When Rb3W2Si2N8 in P-4m2 is calculated with r²SCAN (remark: the magnetic order is undecided), the largest atom-resolved magnetic moment is 0.11 μB, the spontaneous magnetization is 0.04 T, the absolute DOS spin polarization at EF is 39 % and the energy by which FM order is favored over the best competing order is 1 meV per magnetic atom.